Computed values

perovskite BaTiO3 with 1 Mg for Ti and 2 Ta for Ti in 8 formula units, lowest arrangement found, stress-free, space group Cm, pseudocubic axes a ≤ b ≤ c by r2SCAN+rVV10 (remark: not checked against measurements) -> lattice constant a 4.027 Å, lattice constant b 4.036 Å, lattice constant c 4.036 Å, volume per formula unit 65.61 Å³, mean bond angle at the anions that join octahedra 174.8 degrees, largest deviation of a cell angle from 90° 0.1 degrees
zinc and zirconium co-doped GaN, hexagonal BN-like polymorph with planarity enforced, 8.33% and 8.33% of cation sites respectively, fully relaxed, single Ga40Zn4Zr4N48 SQS by DFT (PBEsol) (remark: not checked against measurements) -> lattice constant a 3.348 Å, lattice constant c 4.732 Å
GaN, layered hexagonal, buckling suppressed by constraint, In dopant on 33.3% of cation sites, εxx = εyy = +1% referred to the wurtzite phase's (0001) plane, one SQS realization, Ga32In16N48 by r2SCAN meta-GGA (remark: not checked against measurements) -> lattice constant a 3.337 Å, lattice constant c 5.206 Å
rutile TiO2 with 2 Ti replaced by Al and 1 oxygen vacancy in a supercell of 8 formula units, (110) epilayer, +2% biaxial strain, most stable atomic arrangement identified, sp. gr. Cm, ideal rutile crystal axes chosen so that a ≤ b by r2SCAN+rVV10 (remark: not checked against measurements) -> lattice constant a 4.551 Å, lattice constant b 4.551 Å, lattice constant c 3.013 Å, volume per formula unit 31.21 Å³, largest deviation of a cell angle from 90° 0.5 degrees
wurtzite-structure GaN containing 2.08 at.% lithium and 4.17 at.% hafnium relative to total cations, fully relaxed, single Ga45Hf2LiN48 SQS by DFT (PBEsol) (remark: not checked against measurements) -> lattice constant a 3.200 Å, lattice constant c 5.193 Å
Na/F co-doped SrTiO3 perovskite (1 Na replacing Sr and 1 F replacing O per 4 f.u.), zero-stress geometry with Cm symmetry, lowest-energy atomic arrangement found, axes chosen so that apc ≤ bpc ≤ cpc by DFT-LDA (remark: not checked against measurements) -> lattice constant a 3.814 Å, lattice constant b 3.860 Å, lattice constant c 3.862 Å, volume per formula unit 56.85 Å³, mean bond angle at the anions that join octahedra 166.8 degrees, largest deviation of a cell angle from 90° 0.1 degrees
SrTiO3 with the perovskite structure, (110) film at -3% biaxial strain, space group Imm2, pseudocubic axes a ≤ b by DFT (PBEsol) (remark: not checked against measurements) -> lattice constant a 3.877 Å, lattice constant b 3.877 Å, lattice constant c 3.776 Å, volume per formula unit 56.68 Å³, mean bond angle at the anions that join octahedra 167.4 degrees, largest deviation of a cell angle from 90° 2.9 degrees
AlN (wurtzite), Y content 8.33% of all cation sites, adjacent basal planes filled in turn by Y, Al44Y4N48 cell at its equilibrium lattice parameters by r2SCAN meta-GGA (remark: not checked against measurements) -> lattice constant a 3.163 Å, lattice constant c 5.060 Å
Al0.67Sc0.33N (wurtzite), Ga content 16.7% of cation sites, (0001) thin film under +3% biaxial strain, one quasirandom Al24Sc16Ga8N48 supercell by DFT (PBEsol) (remark: not checked against measurements) -> lattice constant a 3.372 Å, lattice constant c 4.813 Å
AlN (wurtzite), Er content 33.3% of cation sites, fully relaxed, single Al32Er16N48 SQS by DFT-LDA (remark: not checked against measurements) -> lattice constant a 3.311 Å, lattice constant c 5.096 Å
tetragonal BaAlGeF (#129) by r2SCAN meta-GGA -> lattice constant a 4.227 Å, lattice constant c 9.894 Å
Al0.83Sc0.17N (wurtzite), In content 4.17% of cation sites, fully relaxed, single Al38Sc8In2N48 SQS by DFT-LDA (remark: not checked against measurements) -> lattice constant a 3.175 Å, lattice constant c 5.002 Å